Relaxed structures from a DFT study of Be on Si's site next to Ti on Si's site in SiC (P63mc)

They can include metastable forms and reference structures, such as a clean host or a free molecule. Learned potentials proposed many of the starting structures, and made any amorphous part.

A periodic cell (BeC200Si198Ti, charge -2), relaxed in HSE06:
400
Lattice="15.3638 0 0 -7.6819 13.3055 0 0 0 20.1123" pbc="T T T"
Si 0 0.003 0.005
Si 3.072 0.001 0.002
Si 6.145 0.001 0.001
Si 9.219 0 0
Si 12.292 0.002 0.002
Si -1.536 2.662 0.006
Si 1.534 2.662 0.007
Si 4.608 2.662 0.002
Si 7.682 2.662 0.001
Si 10.756 2.662 0.002
Si -3.071 5.321 0.005
Si -0.001 5.32 0.007
Si 3.071 5.321 0.005
Si 6.145 5.322 0.002
Si 9.219 5.322 0.001
Si -4.609 7.983 0.001
Si -1.536 7.982 0.002
Si 1.536 7.982 0.002
Si 4.609 7.983 0.002
Si 7.682 7.983 0.001
Si -6.146 10.645 0.001
Si -3.073 10.644 0.001
Si 0 10.644 0.001
Si 3.073 10.644 0.001
Si 6.145 10.645 0.001
C -0.001 0.003 1.888
C 3.072 0 1.883
C 6.145 0 1.884
C 9.217 0 1.883
C 12.291 0.001 1.885
C -1.537 2.661 1.887
C 1.534 2.661 1.888
C 4.608 2.661 1.884
C 7.681 2.661 1.884
C 10.755 2.661 1.885
C -3.071 5.321 1.888
C -0.002 5.321 1.888
C 3.071 5.321 1.887
C 6.144 5.322 1.886
C 9.218 5.322 1.885
C -4.61 7.983 1.884
C -1.537 7.983 1.883
C 1.536 7.983 1.884
C 4.608 7.983 1.886
C 7.681 7.983 1.886
C -6.146 10.644 1.884
C -3.073 10.644 1.884
C -0.001 10.644 1.884
C 3.072 10.644 1.884
C 6.145 10.644 1.885
Si -0.003 1.779 2.536
Si 3.069 1.775 2.523
Si 6.143 1.775 2.517
Si 9.218 1.774 2.515
Si 12.294 1.776 2.527
Si -1.534 4.431 2.536
Si 1.533 4.433 2.532
Si 4.606 4.434 2.52
Si 7.681 4.435 2.517
Si 10.756 4.435 2.519
Si -3.071 7.095 2.518
Si -0.001 7.093 2.523
Si 3.07 7.094 2.52
Si 6.144 7.096 2.518
Si 9.218 7.096 2.517
Si -4.609 9.757 2.516
Si -1.537 9.755 2.517
Si 1.535 9.755 2.517
Si 4.608 9.757 2.517
Si 7.681 9.758 2.517
Si -6.146 12.42 2.518
Si -3.075 12.419 2.517
Si -0.001 12.418 2.516
Si 3.072 12.418 2.515
Si 6.146 12.42 2.519
C -0.004 1.777 4.419
C 3.071 1.773 4.401
C 6.143 1.774 4.405
C 9.214 1.772 4.402
C 12.292 1.775 4.409
C -1.536 4.431 4.419
C 1.533 4.434 4.411
C 4.607 4.435 4.407
C 7.68 4.435 4.407
C 10.753 4.435 4.405
C -3.073 7.099 4.403
C -0.002 7.095 4.401
C 3.071 7.095 4.407
C 6.144 7.096 4.407
C 9.217 7.096 4.406
C -4.61 9.757 4.405
C -1.538 9.757 4.405
C 1.535 9.756 4.405
C 4.608 9.756 4.407
C 7.681 9.757 4.406
C -6.144 12.417 4.403
C -3.074 12.418 4.405
C -0.002 12.418 4.404
C 3.069 12.416 4.402
C 6.145 12.417 4.405
Si 0.003 0.006 5.032
Si 3.071 0.006 5.034
Si 6.143 0 5.029
Si 9.217 -0.001 5.027
Si 12.288 0.002 5.029
Si 4.6 2.658 5.034
Si 7.679 2.659 5.029
Si 10.755 2.657 5.029
Si -3.066 5.322 5.032
Si 3.062 5.316 5.039
Si 6.141 5.32 5.031
Si 9.22 5.32 5.031
Si -4.607 7.983 5.029
Si -1.532 7.979 5.034
Si 1.529 7.978 5.034
Si 4.604 7.981 5.031
Si 7.681 7.983 5.03
Si -6.145 10.647 5.029
Si -3.073 10.645 5.03
Si -0.001 10.642 5.029
Si 3.069 10.643 5.029
Si 6.144 10.647 5.031
Si -1.53 2.665 5.103
Si 1.53 2.665 5.081
Si 0 5.315 5.081
C 6.144 -0.001 6.913
C 1.547 2.654 6.915
C 4.612 2.663 6.915
C 7.676 2.661 6.912
C 10.734 2.66 6.905
C -3.076 5.332 6.904
C -0.001 5.335 6.915
C 3.07 5.321 6.917
C 6.144 5.323 6.915
C 9.216 5.324 6.915
C -4.611 7.986 6.912
C -1.543 7.986 6.916
C 1.539 7.985 6.915
C 4.608 7.982 6.915
C 7.681 7.983 6.914
C -6.145 10.642 6.912
C -3.074 10.644 6.914
C -0.002 10.644 6.913
C 3.07 10.64 6.912
C 6.145 10.642 6.915
C -7.676 13.298 6.904
C -4.61 13.299 6.916
C 1.533 13.304 6.912
C 4.598 13.288 6.905
C 13.801 2.646 6.962
Si 1.529 0.928 7.53
Si 4.601 0.891 7.538
Si 7.679 0.887 7.539
Si 10.758 0.889 7.534
Si 13.829 0.884 7.518
Si 3.033 3.532 7.534
Si 6.137 3.545 7.54
Si 9.213 3.546 7.541
Be 0.019 3.559 7.528
Si 12.289 3.551 7.518
Si -1.505 6.183 7.53
Si 1.502 6.183 7.534
Si 4.597 6.202 7.541
Si 7.68 6.208 7.542
Si 10.761 6.209 7.541
Si -3.07 8.868 7.54
Si -0.001 8.862 7.538
Si 3.066 8.865 7.54
Si 6.143 8.869 7.542
Si 9.219 8.871 7.541
Si -4.61 11.536 7.54
Si -1.538 11.531 7.54
Si 1.535 11.529 7.539
Si 4.604 11.528 7.541
Si 7.685 11.537 7.541
C 13.837 0.736 9.385
C 1.541 0.884 9.433
C 4.612 0.886 9.434
C 7.681 0.887 9.434
C 10.757 0.888 9.43
C 3.096 3.547 9.435
C 6.145 3.549 9.434
C 9.192 3.549 9.434
C 0.11 3.612 9.44
C 12.165 3.633 9.385
C -1.537 6.215 9.433
C 1.547 6.23 9.435
C 4.61 6.21 9.435
C 7.678 6.211 9.434
C 10.74 6.236 9.434
C -3.073 8.874 9.435
C 0 8.874 9.434
C 3.073 8.87 9.434
C 6.145 8.867 9.434
C 9.217 8.87 9.434
C -4.606 11.53 9.435
C -1.536 11.532 9.434
C 1.535 11.531 9.434
C 4.596 11.509 9.434
C 7.697 11.506 9.434
Ti -1.502 2.682 9.88
Si 3.07 0.004 10.048
Si 9.221 0.002 10.05
Si 1.542 2.675 10.04
Si 10.739 2.672 10.045
Si -3.084 5.347 10.043
Si 0.015 5.32 10.04
Si 3.067 5.319 10.045
Si 9.217 5.325 10.049
Si -1.535 7.979 10.048
Si 6.147 10.642 10.049
Si -7.666 13.283 10.043
Si 4.611 13.287 10.045
Si 6.144 0.001 10.051
Si 4.609 2.663 10.051
Si 7.672 2.662 10.053
Si 6.142 5.322 10.051
Si -4.612 7.993 10.053
Si 1.538 7.983 10.051
Si 4.607 7.981 10.051
Si 7.682 7.983 10.052
Si -6.139 10.638 10.053
Si -3.072 10.645 10.052
Si 0 10.643 10.051
Si 3.069 10.636 10.053
C 3.077 -0.001 11.942
C 6.147 0 11.942
C 9.22 0.001 11.94
C 1.551 2.658 11.947
C 4.614 2.66 11.944
C 7.681 2.66 11.943
C 10.752 2.663 11.938
C -3.074 5.329 11.939
C 0.004 5.337 11.947
C 3.074 5.323 11.941
C 6.146 5.322 11.942
C 9.218 5.324 11.941
C -4.608 7.987 11.944
C -1.535 7.987 11.942
C 1.537 7.989 11.944
C 4.609 7.984 11.942
C 7.683 7.984 11.941
C -6.142 10.643 11.944
C -3.071 10.646 11.943
C 0.001 10.646 11.942
C 3.072 10.645 11.943
C 6.147 10.644 11.941
C -7.677 13.302 11.939
C 4.609 13.303 11.938
C -1.533 2.663 11.973
Si 0.002 1.782 12.554
Si 3.074 1.776 12.569
Si 6.146 1.775 12.569
Si 9.221 1.777 12.566
Si 12.302 1.781 12.554
Si -1.529 4.433 12.554
Si 1.533 4.434 12.561
Si 4.607 4.435 12.565
Si 7.683 4.436 12.566
Si 10.76 4.436 12.563
Si -3.07 7.097 12.567
Si 0.002 7.097 12.569
Si 3.071 7.095 12.565
Si 6.145 7.096 12.566
Si 9.22 7.097 12.566
Si -4.607 9.759 12.57
Si -1.535 9.757 12.567
Si 1.537 9.758 12.569
Si 4.61 9.758 12.566
Si 7.683 9.759 12.566
Si -6.144 12.421 12.567
Si -3.072 12.42 12.567
Si 0.002 12.42 12.567
Si 3.076 12.42 12.566
Si 6.149 12.423 12.563
C 0.007 1.772 14.462
C 3.078 1.773 14.466
C 6.147 1.774 14.464
C 9.218 1.775 14.462
C 12.287 1.772 14.46
C -1.535 4.442 14.462
C 1.537 4.436 14.462
C 4.61 4.435 14.462
C 7.683 4.436 14.462
C 10.756 4.436 14.46
C -3.072 7.099 14.463
C 0.001 7.102 14.466
C 3.073 7.097 14.462
C 6.146 7.097 14.462
C 9.219 7.097 14.462
C -4.608 9.758 14.464
C -1.535 9.759 14.463
C 1.537 9.759 14.464
C 4.61 9.758 14.462
C 7.683 9.758 14.462
C -6.143 12.418 14.463
C -3.071 12.419 14.463
C 0.001 12.419 14.462
C 3.073 12.419 14.462
C 6.147 12.42 14.46
Si 0.002 0.003 15.08
Si 3.074 0.001 15.083
Si 6.147 0.001 15.082
Si 9.22 0.001 15.081
Si 12.292 0.003 15.079
Si -1.534 2.663 15.069
Si 1.537 2.661 15.079
Si 4.61 2.661 15.083
Si 7.683 2.661 15.081
Si 10.758 2.661 15.079
Si -3.069 5.323 15.08
Si 0 5.324 15.079
Si 3.071 5.322 15.08
Si 6.145 5.322 15.081
Si 9.221 5.322 15.08
Si -4.607 7.984 15.082
Si -1.535 7.985 15.083
Si 1.537 7.984 15.083
Si 4.609 7.984 15.081
Si 7.683 7.984 15.081
Si -6.144 10.646 15.082
Si -3.071 10.646 15.082
Si 0.001 10.645 15.082
Si 3.074 10.646 15.081
Si 6.146 10.647 15.08
C 0.001 0 16.969
C 3.073 0 16.971
C 6.146 0 16.97
C 9.219 0.001 16.969
C 12.292 0 16.969
C -1.536 2.662 16.964
C 1.537 2.662 16.97
C 4.61 2.662 16.971
C 7.683 2.662 16.969
C 10.755 2.662 16.969
C -3.073 5.323 16.969
C 0.001 5.323 16.97
C 3.073 5.323 16.97
C 6.146 5.323 16.969
C 9.219 5.323 16.969
C -4.609 7.984 16.97
C -1.536 7.984 16.971
C 1.538 7.984 16.971
C 4.61 7.984 16.969
C 7.682 7.984 16.969
C -6.145 10.645 16.97
C -3.072 10.645 16.97
C 0 10.645 16.97
C 3.074 10.645 16.969
C 6.146 10.645 16.969
Si 1.536 0.889 17.599
Si 4.609 0.888 17.599
Si 7.683 0.888 17.598
Si 10.756 0.888 17.597
Si 13.828 0.89 17.597
Si 0 3.548 17.598
Si 3.072 3.549 17.6
Si 6.146 3.549 17.599
Si 9.22 3.549 17.598
Si 12.294 3.548 17.597
Si -1.535 6.208 17.599
Si 1.536 6.209 17.6
Si 4.609 6.209 17.599
Si 7.682 6.209 17.598
Si 10.756 6.209 17.599
Si -3.072 8.87 17.599
Si 0.001 8.87 17.599
Si 3.073 8.871 17.599
Si 6.146 8.871 17.598
Si 9.219 8.871 17.598
Si -4.609 11.532 17.599
Si -1.536 11.532 17.599
Si 1.537 11.532 17.598
Si 4.61 11.533 17.598
Si 7.682 11.533 17.599
C 1.536 0.888 19.491
C 4.609 0.888 19.49
C 7.682 0.888 19.489
C 10.755 0.887 19.489
C 13.828 0.888 19.49
C -0.001 3.548 19.49
C 3.072 3.548 19.491
C 6.145 3.549 19.49
C 9.219 3.548 19.49
C 12.292 3.548 19.49
C -1.536 6.209 19.491
C 1.536 6.209 19.491
C 4.609 6.209 19.491
C 7.682 6.209 19.49
C 10.755 6.209 19.491
C -3.073 8.871 19.49
C 0 8.87 19.49
C 3.073 8.87 19.49
C 6.145 8.87 19.49
C 9.218 8.87 19.49
C -4.609 11.531 19.49
C -1.536 11.532 19.49
C 1.536 11.531 19.489
C 4.609 11.532 19.49
C 7.682 11.532 19.491

A periodic cell (BeC200Si198Ti, net moment 2 μB), relaxed in DD-r2SCAN (15.1% exact exchange):
400
Lattice="15.3472 0 0 -7.6736 13.291 0 0 0 20.0951" pbc="T T T"
Si -0.001 0.001 -0.001
Si 6.138 0 -0.001
Si 12.277 0 -0.002
Si 4.603 2.659 -0.002
Si 7.673 2.658 -0.002
Si 10.742 2.658 -0.002
Si -3.07 5.316 -0.001
Si 3.069 5.316 -0.001
Si 6.138 5.317 -0.001
Si 9.208 5.316 -0.001
Si -4.605 7.974 -0.001
Si 1.534 7.974 -0.002
Si 4.604 7.975 -0.001
Si 7.673 7.975 -0.001
Si -6.14 10.633 -0.001
Si -3.07 10.633 -0.001
Si -0.001 10.633 -0.001
Si 3.069 10.632 -0.002
Si 6.138 10.633 -0.001
C 3.068 0 1.882
C 6.137 0 1.883
C 9.206 -0.001 1.881
C 12.276 -0.001 1.882
C 15.345 0 1.883
C 1.531 2.658 1.883
C 4.602 2.659 1.883
C 7.671 2.658 1.882
C 10.741 2.658 1.882
C 13.81 2.657 1.881
C -0.003 5.314 1.883
C 3.069 5.316 1.883
C 6.137 5.316 1.884
C 9.207 5.316 1.883
C 12.277 5.315 1.883
C -1.536 7.974 1.882
C 1.534 7.973 1.883
C 4.603 7.974 1.884
C 7.672 7.974 1.883
C 10.742 7.974 1.883
C -6.14 10.632 1.883
C -3.071 10.633 1.883
C -0.001 10.632 1.883
C 3.068 10.631 1.882
C 6.138 10.632 1.883
Si -0.006 1.772 2.513
Si 3.067 1.772 2.508
Si 6.137 1.772 2.511
Si 9.206 1.771 2.509
Si 12.276 1.772 2.513
Si -1.538 4.426 2.513
Si 1.534 4.43 2.508
Si 4.603 4.43 2.512
Si 7.672 4.43 2.511
Si 10.741 4.43 2.511
Si -3.071 7.088 2.51
Si -0.002 7.087 2.508
Si 3.069 7.088 2.512
Si 6.138 7.088 2.512
Si 9.207 7.088 2.511
Si -4.605 9.746 2.511
Si -1.536 9.746 2.511
Si 1.533 9.746 2.511
Si 4.603 9.746 2.511
Si 7.672 9.747 2.511
Si -6.14 12.405 2.51
Si -3.071 12.405 2.511
Si -0.002 12.404 2.51
Si 3.067 12.404 2.509
Si 6.137 12.404 2.511
C -0.008 1.772 4.404
C 3.069 1.771 4.4
C 6.135 1.772 4.401
C 9.203 1.77 4.398
C 12.276 1.771 4.4
C -1.539 4.424 4.404
C 1.534 4.43 4.398
C 4.602 4.431 4.403
C 7.672 4.43 4.402
C 10.741 4.43 4.4
C -3.071 7.09 4.399
C -0.002 7.089 4.4
C 3.068 7.087 4.403
C 6.138 7.088 4.402
C 9.207 7.088 4.402
C -4.605 9.746 4.401
C -1.536 9.746 4.402
C 1.532 9.744 4.401
C 4.603 9.746 4.402
C 7.672 9.747 4.402
C -6.139 12.404 4.399
C -3.072 12.405 4.402
C -0.003 12.403 4.401
C 3.065 12.402 4.398
C 6.137 12.404 4.4
Si 3.066 0 5.022
Si 6.136 0 5.023
Si 12.273 -0.001 5.017
Si 1.519 2.663 5.015
Si 4.601 2.659 5.023
Si 7.671 2.657 5.021
Si 10.739 2.655 5.017
Si -3.071 5.318 5.018
Si -0.004 5.301 5.015
Si 3.068 5.316 5.025
Si 6.138 5.316 5.023
Si 9.207 5.316 5.023
Si -4.605 7.975 5.022
Si -1.537 7.972 5.022
Si 1.534 7.972 5.023
Si 4.604 7.975 5.023
Si 7.673 7.975 5.023
Si -6.14 10.632 5.022
Si -3.071 10.632 5.021
Si -0.002 10.631 5.023
Si 3.067 10.632 5.021
Si 6.137 10.633 5.023
Si -7.673 13.29 5.018
Si 1.532 13.29 5.021
Si 13.81 2.657 5.055
C 6.136 0 6.907
C 1.62 2.617 6.878
C 4.609 2.658 6.907
C 7.67 2.656 6.904
C 10.73 2.654 6.897
C 13.803 2.653 6.929
C 3.076 5.321 6.911
C 6.14 5.318 6.908
C 9.206 5.317 6.908
C 12.271 5.322 6.898
C 0.006 5.411 6.878
C -4.606 7.976 6.906
C -1.536 7.977 6.907
C 1.537 7.979 6.907
C 4.606 7.976 6.908
C 7.674 7.975 6.907
C -6.139 10.631 6.906
C -3.069 10.633 6.906
C -0.002 10.631 6.907
C 3.066 10.631 6.904
C 6.138 10.632 6.908
C -4.603 13.29 6.907
C 1.531 13.289 6.905
C 4.594 13.282 6.897
C 7.675 13.283 6.898
Si 1.52 0.878 7.546
Si 4.603 0.888 7.538
Si 7.672 0.885 7.535
Si 10.74 0.885 7.53
Si 13.812 0.872 7.515
Si 6.142 3.548 7.538
Si 9.203 3.544 7.536
Si 12.265 3.552 7.515
Si -1.55 6.194 7.546
Si 4.61 6.206 7.538
Si 7.674 6.204 7.536
Si 10.739 6.205 7.536
Si -3.075 8.86 7.539
Si 0.001 8.86 7.538
Si 3.073 8.862 7.538
Si 6.14 8.861 7.536
Si 9.208 8.861 7.536
Si -4.608 11.515 7.539
Si -1.535 11.519 7.537
Si 1.533 11.518 7.535
Si 4.601 11.515 7.536
Si 7.673 11.514 7.536
Be -0.105 3.484 7.602
Si 3.073 3.56 7.551
Si 1.549 6.199 7.551
C 0.164 3.64 9.345
C 13.81 0.762 9.383
C 1.536 0.884 9.43
C 4.606 0.886 9.428
C 7.671 0.886 9.426
C 10.74 0.885 9.422
C 6.143 3.547 9.427
C 9.188 3.545 9.426
C 3.105 3.552 9.431
C 12.169 3.605 9.383
C -1.536 6.205 9.43
C 1.559 6.23 9.431
C 4.611 6.207 9.427
C 7.674 6.205 9.426
C 10.733 6.221 9.426
C -3.07 8.863 9.427
C 0.001 8.863 9.428
C 3.074 8.864 9.427
C 6.141 8.86 9.426
C 9.208 8.861 9.426
C -4.603 11.518 9.427
C -1.535 11.519 9.427
C 1.533 11.518 9.426
C 4.594 11.502 9.426
C 7.684 11.502 9.426
Ti -1.493 2.683 9.906
Si 6.14 -0.001 10.048
Si 9.206 -0.001 10.046
Si 1.571 2.666 10.039
Si 7.668 2.657 10.049
Si 10.72 2.659 10.045
Si 0.024 5.344 10.039
Si 6.143 5.318 10.049
Si 9.206 5.318 10.047
Si -4.608 7.982 10.05
Si -1.535 7.979 10.05
Si 4.607 7.977 10.049
Si 7.675 7.976 10.048
Si -6.134 10.627 10.05
Si -3.068 10.634 10.049
Si -0.001 10.634 10.048
Si 3.066 10.629 10.049
Si 6.139 10.63 10.047
Si -4.6 13.289 10.05
Si 4.593 13.271 10.045
Si 4.62 2.657 10.053
Si 3.081 5.324 10.053
Si 12.263 5.336 10.05
Si 1.542 7.989 10.053
Si 7.683 13.269 10.05
C 3.072 0 11.933
C 6.14 0 11.932
C 9.209 0.001 11.931
C 1.545 2.66 11.928
C 4.61 2.658 11.935
C 7.674 2.658 11.933
C 10.741 2.659 11.929
C -3.07 5.321 11.932
C 0.006 5.325 11.928
C 3.074 5.32 11.934
C 6.141 5.318 11.932
C 9.209 5.318 11.931
C -4.604 7.978 11.933
C -1.534 7.977 11.933
C 1.537 7.981 11.935
C 4.606 7.977 11.932
C 7.675 7.976 11.932
C -6.136 10.632 11.933
C -3.068 10.634 11.933
C 0.001 10.634 11.932
C 3.069 10.634 11.933
C 6.14 10.634 11.931
C -7.67 13.288 11.932
C 4.604 13.289 11.929
C -1.526 2.663 11.96
Si 12.283 1.776 12.549
Si 0.005 1.775 12.554
Si 3.075 1.773 12.561
Si 6.142 1.772 12.564
Si 9.209 1.773 12.561
Si -1.53 4.434 12.554
Si 1.538 4.432 12.557
Si 4.608 4.431 12.562
Si 7.675 4.431 12.56
Si 10.744 4.431 12.559
Si -3.069 7.091 12.562
Si 0.003 7.093 12.561
Si 3.071 7.092 12.562
Si 6.14 7.09 12.561
Si 9.209 7.09 12.56
Si -4.603 9.748 12.563
Si -1.534 9.749 12.562
Si 4.605 9.749 12.56
Si 7.675 9.748 12.56
Si 1.536 9.75 12.564
Si -6.137 12.404 12.562
Si -3.068 12.405 12.562
Si 0.001 12.406 12.561
Si 3.07 12.406 12.561
Si 6.14 12.406 12.559
C 0.007 1.771 14.449
C 12.276 1.772 14.447
C -1.533 4.437 14.449
C 1.536 4.431 14.448
C 10.744 4.431 14.449
C 6.14 12.406 14.449
C 3.072 1.772 14.451
C 6.141 1.772 14.452
C 9.209 1.773 14.45
C 4.606 4.431 14.451
C 7.675 4.431 14.45
C -3.069 7.091 14.451
C 0.001 7.092 14.451
C 3.07 7.09 14.451
C 6.14 7.089 14.45
C 9.209 7.089 14.45
C -4.603 9.748 14.452
C -1.534 9.748 14.451
C 1.535 9.749 14.452
C 4.605 9.748 14.45
C 7.674 9.748 14.45
C -6.137 12.405 14.451
C -3.068 12.405 14.451
C 0.001 12.406 14.451
C 3.07 12.406 14.45
Si 0.002 0.001 15.07
Si 3.071 0 15.072
Si 6.14 0 15.072
Si 9.209 0.001 15.071
Si 12.278 0.002 15.069
Si -1.533 2.66 15.061
Si 1.537 2.658 15.07
Si 4.606 2.659 15.072
Si 7.675 2.659 15.072
Si 10.745 2.658 15.069
Si -3.068 5.318 15.07
Si 0.001 5.318 15.07
Si 3.07 5.317 15.07
Si 6.14 5.317 15.071
Si 9.21 5.317 15.071
Si -4.604 7.975 15.072
Si -1.534 7.976 15.072
Si 1.536 7.976 15.072
Si 4.605 7.976 15.071
Si 7.674 7.975 15.071
Si -6.138 10.633 15.072
Si -3.069 10.634 15.072
Si 0 10.634 15.072
Si 3.07 10.634 15.072
Si 6.14 10.635 15.071
C -1.534 2.659 16.95
C 0 0 16.954
C 3.07 0 16.955
C 6.139 0 16.956
C 9.208 0 16.955
C 12.278 0 16.954
C 1.536 2.659 16.955
C 4.604 2.659 16.956
C 7.674 2.659 16.955
C 10.743 2.659 16.954
C -3.069 5.317 16.954
C 0.001 5.317 16.955
C 3.07 5.317 16.955
C 6.139 5.317 16.955
C 9.209 5.317 16.955
C -4.604 7.975 16.956
C -1.535 7.975 16.955
C 1.535 7.975 16.956
C 4.605 7.975 16.955
C 7.674 7.975 16.955
C -6.139 10.633 16.956
C -3.069 10.633 16.956
C 0 10.633 16.956
C 3.07 10.633 16.955
C 6.139 10.633 16.955
Si 1.534 0.887 17.582
Si 4.604 0.887 17.583
Si 7.674 0.887 17.583
Si 10.743 0.887 17.582
Si 13.812 0.887 17.581
Si -0.001 3.544 17.581
Si 3.069 3.545 17.583
Si 6.139 3.545 17.583
Si 9.209 3.545 17.583
Si 12.279 3.544 17.581
Si -1.535 6.202 17.582
Si 1.535 6.203 17.583
Si 4.604 6.203 17.583
Si 7.674 6.203 17.583
Si 10.743 6.202 17.583
Si -3.07 8.861 17.583
Si 0 8.861 17.583
Si 3.07 8.861 17.583
Si 6.139 8.861 17.583
Si 9.208 8.861 17.583
Si -4.604 11.519 17.583
Si -1.535 11.519 17.584
Si 1.535 11.519 17.583
Si 4.604 11.52 17.583
Si 7.673 11.52 17.583
C 1.534 0.886 19.473
C 4.603 0.886 19.473
C 7.673 0.886 19.473
C 10.742 0.886 19.472
C 13.812 0.886 19.472
C -0.001 3.544 19.472
C 3.068 3.544 19.474
C 6.138 3.545 19.473
C 9.208 3.544 19.473
C 12.277 3.544 19.472
C -1.535 6.202 19.473
C 1.534 6.202 19.474
C 4.604 6.203 19.473
C 7.673 6.203 19.473
C 10.742 6.202 19.473
C -3.07 8.861 19.473
C 0 8.861 19.473
C 3.069 8.86 19.473
C 6.138 8.861 19.473
C 9.208 8.861 19.473
C -4.605 11.519 19.473
C -1.535 11.519 19.474
C 1.534 11.519 19.473
C 4.604 11.519 19.473
C 7.673 11.519 19.473
Si 3.068 0 20.093
Si 9.207 0 20.093
Si 1.533 2.658 20.093
Si 13.811 2.658 20.093
Si -0.002 5.315 20.093
Si -1.535 7.974 20.093
